Calculated properties

Crystal & Space group & Case & Functional & Remark & Result \\
\hline
Ga on As's site near the interface of Al2O3 on cation-terminated In0.5Ga0.5As(001) & - & 5.0 Å into the In0.5Ga0.5As from interface 1, the upper cation-terminated (001) face of In0.5Ga0.5As against Al2O3, at a site bonded to 2 Ga + 2 In & r²SCAN & one site in one model; shallow levels aren't counted & stable charge across the gap of In0.5Ga0.5As 0.00 e \\
decomposition of surface-bound CH3CH(CH3)OH to surface-bound CH3C(CH3)OH and H on Mo(110) with 2.7 coadsorbed CH2CHCH2 per nm² & - & simulation cell of 1.12 nm² in the surface plane & harmonic transition-state theory on RPBE//rev-vdW-DF2 & may be too fast, as any rise to the separated fragments isn't counted & log10 of the reaction probability per collision from the gas (300 °C, if the layer doesn't block it) -18.2 \\
bixbyite indium sesquioxide & Ia-3 & point defect Na(In), indium site having 6 oxygen neighbours, mean distance 2.18 Å, excess of spin-up over spin-down worth 1 μB at charge -1 and 0 μB at charge -2 & r²SCAN & one charge is never the lowest (negative U); from an extrapolated curve; such barriers missed their lab check, and real ones can be far lower & Marcus capture barrier (electron capture at charge -1) 0.51 eV \\
surface-bound CH3NCH on aluminum-terminated Ni2Al3(10-11) & - & - & optB88-vdW//rev-vdW-DF2 & the same calculation in rev-vdW-DF2 missed its lab check & formation energy (against CH4(g), NH3(g) and H2(g)) 0.75 eV \\
one B atom on free-standing monolayer h-BN with a 21.8° tilt boundary of pentagons and heptagons, with B-B bonds & - & where it lands from below, the relaxed defect's two sides differing and one being called the upper & rev-vdW-DF2 on r²SCAN+rVV10 geometries & bonds of the sheet break open & net spin moment 1 μB \\
hydrolysis of the Si–O bond in the SiO2 cluster model Si(OH)3-OSi(OH)2F by H2O in aqueous solution & - & 3 additional explicit water molecules, pure water, associative mechanism & ωB97M-V/SMD//B3LYP-D4 & this method missed its lab check & electronic energy of the product complex relative to the separated reactants -47.6 kJ/mol \\
transition state of the gas-phase ligand exchange Pt(acac)2 + SiH2I2 → Pt(acac)I + SiH2IOC(CH3)(CHC(CH3)(O)) & - & singlet path; acac: acetylacetonate & ωB97X-D3(BJ) & - & Pt-O distance (breaking bond) 2.00 Å; Pt-O Mayer bond order (breaking bond) 0.75; Si-I distance (breaking bond) 2.43 Å; Si-I Mayer bond order (breaking bond) 1.09; Pt-I distance (forming bond) 2.78 Å; Pt-I Mayer bond order (forming bond) 0.34 \\
(111) surface of cubic bixbyite Y2O3, initially clean, after substitution of 2 Br for each of 4.6 O atoms per nm² & - & lateral cell area of 1.94 nm² & HSE06//r²SCAN+rVV10 & a rebuilt layer, which a real surface needn't reach & highest occupied level of the slab's upper half (relative to vacuum) -7.81 eV; lowest unoccupied level of the slab's upper half (relative to vacuum) -3.08 eV \\
amorphous-phase As2Se3 & - & one triplet O2 molecule, most favorable site in one cell, center to nearest glass atom 3.28 Å before insertion, shortest contact after insertion 3.31 Å for O–Se & r²SCAN+rVV10 & not checked against measurements; a learned potential made the glass; the search can miss sites where the gas takes an electron or reacts & solution energy (from the free gas, negative if bound) -0.23 eV; zero-point correction to the solution energy 0.02 eV \\
amorphous mixed oxide of indium, gallium and zinc in the atomic proportions 10:1:1 & - & O atom (bonded to 4 In; 3.83 Å from the defect) at an O vacancy holding one H (charge -1; as H on metal; the missing O was bonded to 3 In and 1 Ga; nearest metals In at 1.8 Å, Ga at 1.9 Å, In at 2.4 Å, In at 2.8 Å and In at 3.4 Å) & HSE06 on r²SCAN geometries & such values missed their lab check; a learned potential made the glass; it may ionize in a larger cell; metals trap two of the electrons, and in HSE06 such forms are almost never as stable as charge +1 & quadrupole coupling C_Q of ¹⁷O 3.78 MHz \\
gas-phase dissociative electron attachment e⁻ + InF3(SMe2) → InF2(SMe2) + F⁻ & - & - & CCSD(T)//ωB97X-D3(BJ) & not checked against measurements & thermochemical threshold energy at 0 K 1.45 eV \\
baddeleyite (zirconium oxide) & - & F(O)–Ti(Zr), charge 0, spin 1/2, on the O site with 3 Zr at a mean 2.09 Å, about C1 symmetry, nucleus: O with 2 Zr at 2.05 to 2.06 Å and 1 Ti at 2.08 Å, 2.08 Å from the atom with the most spin & HSE & - & principal ¹⁷O hyperfine value (smallest in size) 0.61 MHz; principal ¹⁷O hyperfine value (middle in size) 2.87 MHz; principal ¹⁷O hyperfine value (largest in size) 3.22 MHz; core-polarization part of the isotropic ¹⁷O hyperfine coupling -1.04 MHz \\
trimethyl(methylcyclopentadienyl)platinum(IV) on the clean Cu(100) surface & - & molecularly adsorbed at 0.99 per nm² & r²SCAN+rVV10 & partly dissociated, with a bond stretched by over 18% & deformation energy of the surface 0.17 eV; deformation energy of the adsorbate 3.30 eV; interaction energy of the deformed adsorbate and surface -5.09 eV; nonlocal dispersion term of the adsorption energy -1.06 eV \\
gallium(III) nitride & - & Ca(Ga)–Fe(Ga), ground-state configuration in each charge state & DD-r²SCAN & not checked against measurements & transition level above valence band (0/-1) 0.96 eV; pressure coefficient of the transition level's height above the valence band (0/-1) 7 meV/GPa; pressure coefficient of the transition level's depth below the conduction band (0/-1) 30 meV/GPa \\
gallium antimonide & - & Si(Sb)–Va(Sb), defect charge 0, C1 point symmetry & r²SCAN & - & mean distance from Si to 4 Ga neighbours (for the defect's Si, 64-site cell, one k-point) 2.425 Å; net spin moment 0 μB \\
hexagonal cobalt & P63/mmc & shear plane (10-10), shear direction [-12-10], remaining stresses zero & r²SCAN & - & true shear stress (at 1.4% shear strain) 0.80 GPa; true shear stress (at 2.4% shear strain) 1.36 GPa; true shear stress (at 3% shear strain) 1.64 GPa; true shear stress (at 3.5% shear strain) 1.90 GPa; true shear stress (at 4.4% shear strain) 2.19 GPa; true shear stress (at 4.9% shear strain) 2.24 GPa \\